{"formula": "Y5NiAu4", "sg": "P4/mmm", "case": "(101) surface, 10.3 Å film", "xc": "r²SCAN", "workfunction [eV]": 3.59}
{"formula": "ZnNi3Ta2", "sg": "P63/mmc, hexagonal", "xc": "r²SCAN", "density of states within about 0.4 eV of the Fermi energy [states/eV per atom]": 1.027}
{"formula": "Al4Ba7Ge9", "sg": "Fmm2, orthorhombic", "case": "neutral V_Ge (site 2 of 5), 40 atoms per supercell", "xc": "HSE", "density of states within about 0.4 eV of the Fermi energy [states/eV per atom]": 0.303}
{"formula": "W4Ti2CN5", "sg": "P3m1, trigonal", "case": "B_C, 1 out of 4", "xc": "r²SCAN", "energy of substitution [eV]": 1.21}
{"formula": "Ti2N", "sg": "P-31m", "case": "(10-11) surface, 9.7 Å film", "xc": "r²SCAN+D3(BJ)", "specific surface energy [J m⁻²]": 2.88}
{"formula": "Mg2GeO4", "sg": "Fd-3m, cubic", "case": "Cd_Ge, 1 out of 8", "xc": "r²SCAN", "lattice parameter a [Å]": 8.317, "average bond length at the dopant site (4 nearest neighbors) [Å]": 2.089, "volume change per atom [%]": 2.526}
{"formula": "YZr3C2S2", "sg": "P3m1", "xc": "GGA-PBEsol", "density of states within about 0.2 eV of the Fermi energy [states/eV per atom]": 0.374, "G_VRH [GPa]": 112.4, "Young's modulus (Voigt–Reuss–Hill average) [GPa]": 273.5, "elastic stiffness constant C11 [GPa]": 290.5, "elastic stiffness constant C12 [GPa]": 85.39, "elastic stiffness constant C13 [GPa]": 96.22}
{"formula": "AlCu3Ti2", "sg": "P63/mmc, hexagonal", "case": "neutral V_Al, 36 atoms per supercell", "xc": "GGA-PBEsol", "remark": "doubtful", "total spin moment per cell [μ_B]": 15.64}
{"formula": "HfTiNi2Si2", "sg": "R3m", "xc": "MACE-MPA-0 (machine-learned potential)", "bulk modulus K [GPa]": 152}
{"formula": "CuPdCa2P2", "sg": "P-6m2, hexagonal", "case": "Pt_Pd, 1 out of 4", "xc": "r²SCAN", "lattice parameter a [Å]": 4.030, "c lattice constant [Å]": 8.197, "average bond length at the dopant site (3 nearest neighbors) [Å]": 2.314, "volume change per atom [%]": 0.130}
{"formula": "Al2S3", "sg": "C2/m, monoclinic", "case": "neutral Al_S (site 3 of 3), 60 atoms per supercell", "xc": "vdW-DF2", "total spin moment per cell [μ_B]": 1.005, "max. atomic spin moment ms [μ_B]": 0.081}
{"formula": "Mg2Rh3In", "sg": "P4/mmm", "case": "(110) surface, 8.9 Å film", "xc": "r²SCAN", "calculated energy band gap [eV]": 0.00}
{"formula": "V2WTaS8", "sg": "Pmm2, orthorhombic", "case": "Al_V (site 1 of 2), 1 out of 4", "xc": "HSE", "remark": "doubtful: a missing or small moment may come from starting with too little spin, or none", "total spin moment per cell [μ_B]": 0.001, "max. atomic spin moment ms [μ_B]": 0.004}
{"formula": "SnTi2Mg", "sg": "P4/mmm, tetragonal", "xc": "HSE", "elastic stiffness constant C33 [GPa]": 150.3, "elastic stiffness constant C44 [GPa]": 90.90, "ν (Hill average)": 0.235}
{"formula": "Zn3Pt2Rh", "sg": "P4/mmm, tetragonal", "case": "(110) face, thickness t = 10.7 Å", "xc": "PET-OMat-S (machine-learned potential)", "specific surface energy [J m⁻²]": 1.30}
{"formula": "In2AuNi2", "sg": "P3m1, trigonal", "case": "Pt_Au (6-fold site), 1 out of 6", "xc": "r²SCAN+SOC", "density of states within about 0.4 eV of the Fermi energy [states/eV per atom]": 0.553}
{"formula": "PbSe2", "sg": "I4/mcm", "case": "(100) surface, 12.8 Å film", "xc": "GGA-PBEsol", "electron affinity [eV]": 4.62}
{"formula": "Al4AgCu3Pt2Rh2Ti4", "sg": "I-42m, tetragonal", "xc": "r²SCAN-L", "remark": "doubtful: it includes the strain energy of another functional's geometry", "formation energy referenced to the P-4m2 phases of Ti2RhPtCu2Al2 and Ti2RhPtAg2Al2 [meV atom⁻¹]": 7.217}
{"formula": "YBaB12", "sg": "P4/mmm, tetragonal", "case": "Ga_B (site 1 of 3), 1 out of 24", "xc": "HSE", "density of states within about 0.4 eV of the Fermi energy [states/eV per atom]": 0.066}
{"formula": "Al6Ni4CoRh", "sg": "Pmm2, orthorhombic", "xc": "r²SCAN", "lattice parameter a [Å]": 2.920, "cell length b [Å]": 5.754, "c lattice constant [Å]": 8.581}
{"formula": "Ba2OsHO6", "sg": "Cm", "case": "neutral O vacancy (site 4 of 5), 30-atom cell, from the pure elements", "xc": "r²SCAN+rVV10", "remark": "not the ground state", "formation enthalpy [eV]": 3.34}
{"formula": "Al2Si2P3Br3", "sg": "P31m, trigonal", "case": "2D slab, 3-layer stack", "xc": "mTASK", "calculated lowest direct bandgap [eV]": 2.926}
{"formula": "FeScC2", "sg": "P4/nmm, tetragonal", "xc": "GGA-PBEsol", "density of states within about 0.4 eV of the Fermi energy [states/eV per atom]": 0.512, "near-EF spin polarization [%]": -36.49, "max. atomic spin moment ms [μ_B]": 0.886}
{"formula": "Cu4Ti3Ge2", "sg": "P-62m, hexagonal", "case": "(10-10) face, thickness t = 21.2 Å", "xc": "HSE", "calculated energy band gap [eV]": 0.00}